{"compound": "B-substituted AlN in the zinc blende structure, with a B cation site fraction of 16.7%", "system": "fully relaxed Al40B8N48 supercell, one special quasi-random structure", "method": "r2SCAN+rVV10", "volume per cation site [Å³]": 19.14}
{"compound": "aqueous conversion of [Zn(C3H3O4)(H2O)5]⁺ (octahedral, singlet, ligand bound by 1 carboxyl O, protonated at carboxyl O) to [Zn(C3H3O4)(H2O)3]⁺ (trigonal bipyramidal, singlet, ligand bound by 2 carboxyl O, protonated at carboxyl O)", "system": "balanced by liquid water; ligand, in any protonation state: malonate", "method": "r2SCAN-D4/SMD//B3LYP-D4 with no outer waters", "remark": "not checked against measurements", "ΔG° at 25 °C [kJ mol⁻¹]": 12.3}
{"compound": "Br-substituted hydroxylated hexagonal La2O3(0001) (rearranged OH termination, 7.5 OH replaced per nm²)", "system": "lateral cell area of 1.20 nm²", "method": "HSE06//r2SCAN+rVV10", "remark": "a rebuilt layer, which a real surface needn't reach", "vacuum-level shift ΔE_vac from the unmodified surface, with the slab-interior potential as reference [eV]": 1.58}
{"compound": "the reaction CH2NCH2* → CH2NCH* + H* on Cu(111)", "method": "optB88-vdW//rev-vdW-DF2", "remark": "the same calculation in rev-vdW-DF2 missed its lab check", "activation energy from the adsorbed reactant [eV]": 1.27}
{"compound": "one H2S molecule on free-standing graphene with a six-atom hole (one ring) whose 6 rim atoms are replaced by O", "method": "transition-state theory on RPBE-D3(0) on r2SCAN+rVV10 geometries", "remark": "not checked against measurements; rough, by a factor of ten or more; no tunnelling", "log₁₀ of the per-pore translocation rate in s⁻¹ from gas at 25 °C and 1 bar": -18.5, "log₁₀ of the per-pore translocation rate in s⁻¹ from gas at 400 °C and 1 bar": -5.2}
{"compound": "zinc-blende GaAs", "space_group": "F-43m", "system": "vacancy of As, net spin 1 μB at charge 0 and 0 μB at charge -1", "method": "r2SCAN", "remark": "one charge is never the lowest (negative U); one vibration describes it poorly; from an extrapolated curve; such values missed their lab check", "Huang–Rhys S of the final charge state 0 after a vertical transition at the geometry of charge state -1": 40}
{"compound": "solid Al(C4H11N)(Me)Cl2 (C4H11N has SMILES CC(C)(C)N)", "system": "molecular solid, space group P212121, 4 formula units in the primitive cell", "method": "r2SCAN-D4//rev-vdW-DF2", "remark": "the same calculation in rev-vdW-DF2 missed its lab check on differences between like compounds; melting and decomposition are ignored; this method overstates metal-organics' vapor pressures, on average over tenfold", "log10 of the vapor pressure in Pa at 25 °C": -1.7, "log10 of the vapor pressure in Pa at 100 °C": 1.9, "log10 of the vapor pressure in Pa at 150 °C": 3.5, "log10 of the vapor pressure in Pa at 200 °C": 4.8, "sublimation temperature at 1 Torr vapor pressure [K]": 380}
{"compound": "clean 2×1-reconstructed Si(001) surface", "system": "band of the scissor of PH2 bonded to Si (one mode per cell) at the reacting site after the step PH3(g) → PH2* + H* (at the two atoms of one dimer (bare Si and bare Si)), lateral cell size 2.4 nm²", "method": "r2SCAN+rVV10", "remark": "the product may have lower forms", "vibrational frequency in the harmonic approximation [cm⁻¹]": 1075, "harmonic frequency ω of the deuterated analog (D for H) [cm⁻¹]": 771}
{"compound": "InGaZnO4", "space_group": "P2/m", "system": "Ga on Zn's site next to N on O's site, Ga and Zn ordered in rows, charge +1, spin 1/2, on the O site with 2 Ga and 2 Zn at a mean 2.03 Å, about Cs symmetry, nucleus: Ga with 3 O at 1.86 to 1.91 Å and 1 N at 1.93 Å, part of the defect, 1.93 Å from the atom with the most spin", "method": "DD-PBE0 on HSE06 geometries", "⁶⁹Ga quadrupole coupling constant [MHz]": 18.2, "net spin within the atom's Voronoi cell [electrons]": -0.006}
{"compound": "Cu–La pair (neutral atoms, isolated)", "system": "lowest electronic state found, relative to the separated-atom limit", "method": "scalar-relativistic LDA", "remark": "not checked against measurements", "pair interaction energy at an interatomic distance of 0.3 Å [eV]": 9694.1, "pair interaction energy at an interatomic distance of 0.35 Å [eV]": 6517.1, "pair interaction energy at an interatomic distance of 0.4 Å [eV]": 4544.3, "pair interaction energy at an interatomic distance of 0.45 Å [eV]": 3180.2, "pair interaction energy at an interatomic distance of 0.5 Å [eV]": 2272.4, "pair interaction energy at an interatomic distance of 0.6 Å [eV]": 1249.3}
{"compound": "intermediate of the gas-phase ligand exchange MoO2Cl2 + Al(N(CH3)2)3 → MoO2(N(CH3)2)Cl + Al(N(CH3)2)2Cl", "system": "spin singlet, original and newly formed bonds coexisting", "method": "ωB97X-D3(BJ)", "Mo–Cl distance (bond broken in the reaction) [Å]": 2.64, "bond order (Mayer) of the Mo–Cl bond broken on going from reactants to products": 0.52, "Al–N distance (bond broken in the reaction) [Å]": 1.97, "bond order (Mayer) of the Al–N bond broken on going from reactants to products": 0.54, "molybdenum–nitrogen distance for the bond that the reaction forms [Å]": 2.09, "Mayer bond index of the Mo-N bond that the reaction creates": 0.68}
{"compound": "interstitial oxygen in amorphous indium gallium oxide (In:Ga = 1:5)", "system": "mean over 6 sites with 3 Ga around the defect's anion, Fermi level at the conduction band minimum, against ½O2", "method": "HSE06", "remark": "a learned potential made the glass; not checked against measurements, and a related check on crystals missed", "formation energy in charge state -2 [eV]": -1.71}